compound  space group  case  theory  length of the most stretched W–C bond at 0% compressive strain [Å]  length of the most stretched W–C bond at 0.8% compressive strain [Å]  length of the most stretched W–C bond at 2% compressive strain [Å]  length of the most stretched W–C bond at 4% compressive strain [Å]  length of the most stretched W–C bond at 6% compressive strain [Å]  length of the most stretched W–C bond at 8% compressive strain [Å]
WC  P6̄m2, hexagonal  WC prototype, [21̄1̄0] compression, all other stresses zero  DFT-r2SCAN  2.199  2.194  2.187  2.175  2.164  2.154